Computed values

| Compound | Symmetry | Functional | Remark | Energy of mixing from BiNbO4 and YNbO4 in the I41/a structure [meV/atom] |
|---|---|---|---|---|
| Bi1 Nb2 O8 Y1 | I-4, #82 | rSCAN | doubtful: it includes the strain energy of another functional's geometry | 3.263 |